DFT results

1. second saddle point on the path by which HF and H3O⁺ together cleave the Y–O bond of the Y2O3 model compound Y(OH)2(H2O)-OY(OH)2(H2O) in water, 3 further explicit waters, etchant at 1 mol/L, its parts already together, a path on which the metal first binds the new group; at this point: Y-O breaks: ωB97M-V/SMD//B3LYP-D4 Wiberg bond index (WBI) for the Y-O bond to the departing group 0.08, intrinsic atomic orbital partial charge on the central yttrium atom 1.50 e, leaving O atom charge (IAO) -0.86 e